LAK predicts that tetragonal Ti₂CuAs₄ (space group P4̄m2) has a D(E) averaged from about 0.2 eV below to about 0.2 eV above EF of 0.311 states/eV per atom.

rMS-RPBEl gives cubic CuAg₃ (space group Pm3̄m) a D(E) averaged from about 0.2 eV below to about 0.2 eV above EF of 0.267 states/eV per atom.

HSE03 gives TiPtZn (space group Cmcm) (on the lattice of HfPtZn) a D(E) averaged from about 0.2 eV below to about 0.2 eV above EF of 0.426 states/eV per atom.

LDA (VWN) gives trigonal Li₅Zn₄ (space group P3̄m1) a D(E) averaged from about 0.2 eV below to about 0.2 eV above EF of 0.342 states/eV per atom.

r2SCAN meta-GGA gives TiTaWAl (space group Pmmm) a D(E) averaged from about 0.2 eV below to about 0.2 eV above EF of 0.816 states/eV per atom, a mean Fermi speed of 3.195 10⁵ m/s, a direction-averaged ωp of 4.194 eV and a direction-averaged resistivity scaling figure of merit (ρ0λ) of 10.92 10⁻¹⁶ Ω m².

r2SCAN+SOC predicts that CrIr3 (space group Pm-3m) has a D(E) averaged from about 0.2 eV below to about 0.2 eV above EF of 0.686 states/eV per atom, a highest spin magnetic moment among all atomic sites of 2.479 μ_B and a maximum absolute local orbital moment of 0.091 μ_B.

BEEF-vdW gives orthorhombic NbZr₃C₂N₂ (space group Cmmm) a D(E) averaged from about 0.2 eV below to about 0.2 eV above EF of 0.332 states/eV per atom.

r2SCAN meta-GGA predicts that Zr2V3Ir (space group R-3m) has a D(E) averaged from about 0.2 eV below to about 0.2 eV above EF of 0.535 states/eV per atom.

DFT-LDA gives trigonal TaMoS₃Te (space group P3m1) (-1% biaxial strain parallel to (0001)) a D(E) averaged from about 0.2 eV below to about 0.2 eV above EF of 0.841 states/eV per atom and a highest spin magnetic moment among all atomic sites of 0.000 μ_B.

r2SCAN+rVV10 predicts that orthorhombic TiNiAl₂ (space group Cmcm) (in the unit cell of ScNiAl₂) has a D(E) averaged from about 0.2 eV below to about 0.2 eV above EF of 0.642 states/eV per atom.

r2SCAN meta-GGA gives orthorhombic ordered Mg₀.₇₅Hg₀.₂₅O (space group Pmm2) a D(E) averaged from about 0.2 eV below to about 0.2 eV above EF of 0.016 states/eV per atom.

HSE06 hybrid DFT gives tetragonal Mg₄ZnGa (space group I422) a D(E) averaged from about 0.2 eV below to about 0.2 eV above EF of 0.330 states/eV per atom.

r2SCAN+rVV10 gives trigonal ordered GeS₁.₅Te₀.₅ (space group P3m1) a D(E) averaged from about 0.2 eV below to about 0.2 eV above EF of 0.344 states/eV per atom.

r2SCAN+SOC gives Ir3In2Al (space group P4/mmm) (+2.4% biaxial strain in the (001) plane) a D(E) averaged from about 0.2 eV below to about 0.2 eV above EF of 0.314 states/eV per atom, a strain energy of 12.81 meV/atom and an avg. in-plane stress (+ = tension) of 5.392 GPa.

r2SCAN+SOC predicts that orthorhombic Ti₃GaC (space group Cmcm) (uniaxial ε_[001] = -2.4%, ε⊥ = 0) has a D(E) averaged from about 0.2 eV below to about 0.2 eV above EF of 0.607 states/eV per atom, a strain energy of 9.040 meV/atom and a σ (uniaxial, tension positive) of -8.882 GPa.

DFT (PBEsol) predicts that tetragonal TaZn (space group P4/mmm) has a D(E) averaged from about 0.2 eV below to about 0.2 eV above EF of 0.399 states/eV per atom, a mean Fermi speed of 6.782 10⁵ m/s, a GH of 78.86 GPa, an E_Hill of 205.3 GPa, an elastic constant C11 of 316.3 GPa and an elastic constant C12 of 95.23 GPa.